Computed values

[MACE-MPA-0 (machine-learned potential)] TaNbP2 (Imm2), neutral vacancy on the Ta sublattice, supercell size: 36 atoms, reference: pure elements: E_f = 2.82 eV
[r2SCAN+D3(BJ)-ATM] tetragonal ZrAl3, neutral vacancy on the Al sublattice (site 3 of 3), 40-atom simulation cell, Al-rich chemical potentials: E_f = 2.01 eV
[GGA-PBEsol] InAl2N3 (P3m1), neutral vacancy on the In sublattice (site 1 of 2), supercell size: 36 atoms, reference: pure elements: E_f = 5.87 eV
[optB88-vdW] Mo2SSe3 (P-3m1), neutral S self-interstitial, supercell size: 36 atoms, reference: pure elements (remark: doubtful: it includes the strain energy of another functional's geometry): E_f = 2.15 eV
[GGA-PBEsol] MgSnN2 (R3m), neutral vacancy on the N sublattice (next to 1 Mg and 3 Sn), supercell size: 28 atoms, reference: pure elements: E_f = 1.73 eV
[EAM (force field)] alpha-Zr, neutral Zr self-interstitial, supercell size: 36 atoms, reference: pure elements: E_f = 3.30 eV
[rev-vdW-DF2] CrTaS4 (P-6m2), neutral Cr vacancy, 24-atom cell, from the pure elements (remark: doubtful: the cell, or its vacuum, may be too small for this result): E_f = 4.58 eV
[SCAN] Si4GeC3 (P-43m), neutral vacancy on the Ge sublattice, supercell size: 32 atoms, reference: pure elements (remark: doubtful: it includes the strain energy of another functional's geometry): E_f = 1.35 eV
[GGA-PBEsol] Al3InSb2As2 (Pmm2), neutral vacancy on the In sublattice, supercell size: 32 atoms, reference: pure elements: E_f = 2.08 eV
[GGA-PBE] Ga2AlSb3 (P3m1), neutral Al self-interstitial, supercell size: 24 atoms, reference: pure elements (remark: doubtful): E_f = 1.37 eV
[PET-OMat-S (machine-learned potential)] 2H-SiC, neutral Li interstitial, Si-rich chemical potentials, 48 atoms per supercell, biaxial ε_∥ = -0.75% in (0001): E_f = 1.51 eV
[GGA-PBE] CuPt-ordered Ga2PAs (R3m), neutral vacancy on the Ga sublattice (next to 1 As and 3 P), supercell size: 28 atoms, reference: pure elements: E_f = 3.97 eV
[DFT-LDA] β-Si3N4 (P63/m), neutral N interstitial, 28-atom cell, N-rich (remark: doubtful: it includes the strain energy of another functional's geometry): E_f = 4.36 eV
[DFT-LDA] rocksalt AgCl (Fm-3m), neutral vacancy on the Cl sublattice, 32-atom simulation cell, Ag-rich chemical potentials: E_f = 0.56 eV
[PET-OMAD-S (machine-learned potential)] TaSiC2 (P63mc), neutral C vacancy (4-fold site), 32-atom cell, from the pure elements: E_f = 0.84 eV
[DFT-LDA] Ti4VCrC4 (C2/m), neutral vacancy on the Ti sublattice (site 1 of 2), supercell size: 30 atoms, reference: pure elements: E_f = 4.46 eV
[PET-OMat-S (machine-learned potential)] Ge2SiN4 (Cc), neutral N self-interstitial, supercell size: 28 atoms, reference: pure elements: E_f = 3.69 eV
[SevenNet-l3i5 (machine-learned potential)] La5YO9 (P3m1), neutral vacancy on the La sublattice (site 3 of 5), supercell size: 45 atoms, reference: pure elements: E_f = 11.81 eV
[r2SCAN+D4] Ga4AlPSb4 (Cm), neutral F interstitial, supercell size: 30 atoms, reference: pure elements (remark: doubtful: it includes the strain energy of another functional's geometry): E_f = -3.16 eV
[MACE-MPA-0 (machine-learned potential)] YHfFe4 (F-43m), neutral vacancy on the Hf sublattice, supercell size: 24 atoms, reference: pure elements: E_f = 1.94 eV
[GGA-PBE] In2Al2P3As (Pm), neutral P-on-As antisite defect, supercell size: 32 atoms, reference: pure elements (remark: doubtful: it includes the strain energy of another functional's geometry): E_f = -0.33 eV
[r²SCAN] B6P5As (Cm), neutral P vacancy (site 4 of 5), 36-atom cell, from the pure elements: E_f = 5.95 eV
[PET-OMat-S (machine-learned potential)] PtNiS2 (R3m), neutral Ni-on-S antisite defect (next to 3 Ni), supercell size: 28 atoms, reference: pure elements (remark: doubtful: it includes the strain energy of another functional's geometry): E_f = 2.10 eV
[PET-OMat-S+D3(BJ) (machine-learned potential)] MnBi2Te4, neutral Bi-on-Mn antisite defect in a sheet, supercell size: 28 atoms, reference: pure elements: E_f = 0.44 eV
[r²SCAN] TaW2C3 (P-6m2), neutral Ta-on-W antisite defect, supercell size: 24 atoms, reference: pure elements: E_f = 0.01 eV
[PET-OMat-S (machine-learned potential)] Mg2SnGeO6 (R3), neutral vacancy on the Mg sublattice (site 1 of 2), supercell size: 40 atoms, reference: pure elements: E_f = 8.37 eV
[PET-OMAD-S (machine-learned potential)] CdCu3S4 (P3m1), neutral vacancy on the S sublattice (site 4 of 4), supercell size: 32 atoms, reference: pure elements: E_f = 0.93 eV
[MACE-MPA-0 (machine-learned potential)] In3GaAl2N6 (Cm), neutral O interstitial, supercell size: 36 atoms, reference: pure elements: E_f = -0.13 eV
[MACE-MPA-0 (machine-learned potential)] Hg4Te3Se (P-43m), neutral Se-on-Te antisite defect, supercell size: 32 atoms, reference: pure elements: E_f = -0.01 eV
[PBE+D3(BJ)] InGaPSb (R3m), neutral Ga vacancy, under -0.75% of biaxial strain in the (0001) plane (on the ordered crystal's own axes), 28-atom cell, from the pure elements (remark: doubtful: it includes the strain energy of another functional's geometry): E_f = 1.85 eV
[GGA-PBEsol] RuGe (Pm-3m), neutral Ru-on-Ge antisite defect, 32-atom simulation cell, Ru-rich chemical potentials (remark: doubtful): E_f = 1.60 eV
[GGA-PBE] Hf4Zr4C3N5 (P1), neutral vacancy on the Hf sublattice (site 4 of 4), supercell size: 32 atoms, reference: pure elements (remark: doubtful: it includes the strain energy of another functional's geometry): E_f = 5.49 eV